Calculated properties

Formula; Symmetry; Case; Functional; Strain along the (001) plane normal [%]
ordered Mg₀.₅Zn₀.₅F₂; P4̄2₁m; ε_biax = -1% in the (001) plane; PBE; 0.829
Ba4Zr3SnO12; P4/mmm; -2% biaxial strain in the (001) plane; PBEsol; 1.137
Au1 La2 Zn1; P4/mmm; ε_biax = +2.4% in the (001) plane; PBE; -2.721
Ba4 Hf1 O12 Ti2 Zr1; I4/mmm; ε_biax = +0.5% in the (001) plane; PBEsol; -0.296
TaNbSe8; P422; -2.25% biaxial strain in the (001) plane; PBE; 0.547
Ba4 Hf3 O10 S2 Zr1; P4mm; ε_biax = -1% in the (001) plane; PBE; 0.792
Al1 Mn1 Ru2; I4/mmm; ε_biax = -1% in the (001) plane; PBEsol; 0.898
rutile VO₂; P4₂/mnm; ε_biax = -2% in the (001) plane; PBEsol; 1.581
ordered In₀.₇₅Ga₀.₂₅Se; I4̄2m; ε_biax = -0.5% in the (001) plane; LDA; 0.267
O6 Ru1 Sr2 Ti1; I4/m; ε_biax = +2.4% in the (001) plane; PBE; -1.596
Fe2 Ni3 Pt3; P4mm; ε_biax = +1% in the (001) plane; PBEsol; -1.275
Mo1 N4 Ti1 Zr2; I4̄m2; ε_biax = -2% in the (001) plane; r2SCAN; 0.884